| crystal | system | method | remark | result |
|---|---|---|---|---|
| bare RuAl(110) | Cl atom (bonded to Si) of intact adsorbed SiMeCl3, coverage 1.00 per nm² | PBEsol ΔSCF on r2SCAN+rVV10 geometries | not checked against measurements; at best metastable, as a reacted form is lower; the hole is probably overscreened in this small cell; a charge-transfer final state, so the main line may lie higher | core-level Cl 2p3/2 binding-energy shift (relative to Cl bonded to Si in gaseous SiMeCl3, after adding the adsorbate-free surface's work function) -0.86 eV |
| Si(100)-(2×1) with two H atoms per dimer, one at each end | Cl atom (in Cl3Si; bonded to Si; one of 3 alike) of the adsorbed product of the step Si-H* + SiCl4 → Si-SiCl3* + HCl, coverage 0.85 per nm² | HSE06 ΔSCF on r2SCAN+rVV10 geometries | not checked against measurements; the product may have lower forms | core-level Cl 2p3/2 binding-energy shift (relative to Cl bonded to Si in gaseous SiCl4) -2.26 eV |
| SiO2 (amorphous, dried, strained and exposed Si, free OH: 1.4/nm²) | Cl atom (bonded to Ta; one of 5 alike) of intact adsorbed TaCl5, coverage 0.69 per nm² | PBEsol ΔSCF on r2SCAN+rVV10 geometries | not checked against measurements; one small patch, and a learned potential made the glass; the surface is metastable, as it has a lower form; at best metastable, as a reacted form is lower; a bond of the surface opens | core-level Cl 2p3/2 binding-energy shift (relative to Cl bonded to Ta in gaseous TaCl5, 2.27 Å from its heavy neighbour) -3.06 eV |
| bare TiN(100) surface | Cl atom (bonded to Ti of the surface) of the adsorbed product of the step MoO2Cl2 → MoO2Cl* + Cl*, coverage 0.86 per nm² | RPBE ΔSCF on r2SCAN+rVV10 geometries | not checked against measurements; the product may have lower forms | core-level Cl 2p3/2 binding-energy shift (relative to Cl bonded to Mo in gaseous MoO2Cl2, after adding the adsorbate-free surface's work function) -5.77 eV |
| pristine Rh(111) | Cl atom (bonded to S; one of 2 alike) of intact adsorbed SOCl2, coverage 1.01 per nm² | PBEsol ΔSCF on r2SCAN+rVV10 geometries | not checked against measurements; at best metastable, as a reacted form is lower | core-level Cl 2p3/2 binding-energy shift (relative to Cl bonded to S in gaseous SOCl2, after adding the adsorbate-free surface's work function) -3.53 eV |
| amorphous Al2O3 surface with F at an areal density of 7.2 atoms/nm² | Cl atom (bonded to Ti; Cl-Ti 2.17 Å) of intact adsorbed TiCl4, coverage 0.90 per nm² | HSE06 ΔSCF on r2SCAN+rVV10 geometries | not checked against measurements; one small patch, and a learned potential made the glass; the surface is metastable, as it has a lower form; partly dissociated, with a bond stretched by over 18%; a bond of the surface opens | core-level Cl 2p3/2 binding-energy shift (relative to Cl bonded to Ti in gaseous TiCl4) -0.83 eV |
| pristine Ru(0001) | Cl atom (in ClSi; bonded to Si) of reacted SiH3Cl (split into ClSi (on Ru) and 3 × H (on Ru)), coverage 0.99 per nm² | r2SCAN ΔSCF on r2SCAN+rVV10 geometries | not checked against measurements; other products may be lower | core-level Cl 2p3/2 binding-energy shift (relative to Cl bonded to Si in gaseous SiH3Cl, after adding the adsorbate-free surface's work function) -2.07 eV; initial-state part of the Cl 2p3/2 shift (relative to Cl bonded to Si in gaseous SiH3Cl, after adding the adsorbate-free surface's work function) 0.58 eV; final-state (screening) part of the Cl 2p3/2 shift (relative to Cl bonded to Si in gaseous SiH3Cl, after adding the adsorbate-free surface's work function) -2.65 eV |
| monoclinic HfO2(-111) hydroxylated to 2.3 bridged and 2.3 terminal OH groups/nm² | Cl atom (in ClHHfO; bonded to Hf) of the adsorbed product of the step (O)2HfCl2* + H2O → (O)2HfCl(OH)* + HCl (earlier: HfCl4 binds at O-H and loses Cl as HCl, then the grafted group loses Cl as HCl to another O-H), coverage 0.76 per nm² | PBEsol ΔSCF on r2SCAN+rVV10 geometries | not checked against measurements; the product may have lower forms | core-level Cl 2p3/2 binding-energy shift (relative to Cl bonded to Hf in gaseous HfCl4) -1.85 eV |
| (0001) surface of β-Si3N4 with NH2 and NH coverages of 6.0 and 6.0 nm⁻² | Cl atom (bonded to Si; one of 2 alike) of intact adsorbed SiCl4, coverage 0.67 per nm² | HSE06 ΔSCF on r2SCAN+rVV10 geometries | not checked against measurements | core-level Cl 2p3/2 binding-energy shift (relative to Cl bonded to Si in gaseous SiCl4) -3.13 eV |
| Ir(111), with a quarter layer of O in fcc hollows (2×2) | Cl atom (bonded to Ta; Cl-Ta 2.34 Å) of intact adsorbed TaCl5, coverage 0.98 per nm² | PBEsol ΔSCF on r2SCAN+rVV10 geometries | not checked against measurements; at best metastable, as a reacted form is lower; a bond of the surface opens | core-level Cl 2p3/2 binding-energy shift (relative to Cl bonded to Ta in gaseous TaCl5, 2.27 Å from its heavy neighbour, after adding the adsorbate-free surface's work function) -2.91 eV |
| Mo(110) surface with a 1/2 ML (2×1) oxygen overlayer in threefold sites | Cl atom (in Cl3MoO; bonded to Mo, and to Mo of the surface; one of 2 alike) of reacted MoOCl4 (split into Cl3MoO (on Mo and O) and Cl (on Mo)), coverage 0.89 per nm² | RPBE ΔSCF on r2SCAN+rVV10 geometries | not checked against measurements; other products may be lower | core-level Cl 2p3/2 binding-energy shift (relative to Cl bonded to Mo in gaseous MoOCl4, after adding the adsorbate-free surface's work function) -2.13 eV |
| pristine Cu(111) | Cl atom (bonded to 3 Cu of the surface) of reacted SiHCl3 (split into Cl2HSi (on Cu) and Cl (on Cu)), coverage 1.14 per nm² | RPBE ΔSCF on r2SCAN+rVV10 geometries | not checked against measurements; other products may be lower | core-level Cl 2p3/2 binding-energy shift (relative to Cl bonded to Si in gaseous SiHCl3, after adding the adsorbate-free surface's work function) -3.61 eV |
| bare NiAl(110) surface | Cl atom (bonded to Ni and 2 Al of the surface) of reacted PCl3 (split into P (on Al and Ni) and 3 × Cl (on Al and Ni)), coverage 1.08 per nm² | PBEsol ΔSCF on r2SCAN+rVV10 geometries | not checked against measurements; other products may be lower | core-level Cl 2p3/2 binding-energy shift (relative to Cl bonded to P in gaseous PCl3, after adding the adsorbate-free surface's work function) -2.68 eV |
| bare GaAs(110) | Cl atom (bonded to Ga of the surface) of the adsorbed product of the step HfCl4 → HfCl3* + Cl*, coverage 0.74 per nm² | PBEsol ΔSCF on r2SCAN+rVV10 geometries | not checked against measurements; the product may have lower forms | core-level Cl 2p3/2 binding-energy shift (relative to Cl bonded to Hf in gaseous HfCl4) -3.25 eV |
| bare, unpassivated amorphous InGaZnO4 | Cl atom (in Cl5Si2; bonded to Si, and to Zn of the surface) of reacted Si2Cl6 (split into Cl5Si2 (on O and Zn) and Cl (on Ga)), coverage 0.86 per nm² | PBEsol ΔSCF on r2SCAN+rVV10 geometries | not checked against measurements; one small patch, and a learned potential made the glass; other products may be lower | core-level Cl 2p3/2 binding-energy shift (relative to Cl bonded to Si in gaseous Si2Cl6) -0.22 eV |
| bare AlN(10-10) surface | Cl atom (bonded to Al of the surface) of reacted BCl3 (split into BCl2 (on Al and N) and Cl (on Al)), coverage 1.08 per nm² | PBEsol ΔSCF on r2SCAN+rVV10 geometries | not checked against measurements; other products may be lower | core-level Cl 2p3/2 binding-energy shift (relative to Cl bonded to B in gaseous BCl3) -3.84 eV |
| pristine Al(111) | Cl atom (in Cl4Mo; bonded to Mo, and to Al of the surface; one of 2 alike) of the adsorbed product of the step MoCl5 → MoCl4* + Cl*, coverage 0.91 per nm² | PBEsol ΔSCF on r2SCAN+rVV10 geometries | not checked against measurements; the product may have lower forms | core-level Cl 2p3/2 binding-energy shift (relative to Cl bonded to H in gaseous HCl, after adding the adsorbate-free surface's work function) -4.29 eV |
| clean (101)-oriented anatase-type TiO2 surface | Cl atom (in Cl3Hf; bonded to Hf) of the adsorbed product of the step HfCl4 → HfCl3* + Cl*, coverage 0.86 per nm² | PBEsol ΔSCF on r2SCAN+rVV10 geometries | not checked against measurements; the product may have lower forms | core-level Cl 2p3/2 binding-energy shift (relative to Cl bonded to Hf in gaseous HfCl4) -2.35 eV |